DFT results

Compound	Symmetry	System	Functional	Cell parameter a [Å]	b-axis length [Å]	Unit cell dimension c [Å]	Mass density [g/cm³]	Average distance from each atom to its closest neighbor [Å]	Distance from cadmium to the closest atom in its first coordination shell [Å]
MgCdZn2S4	Pm	-1.5% equibiaxial strain in (001)	DFT-PBE	5.529	3.908	8.095	3.757	2.385	2.534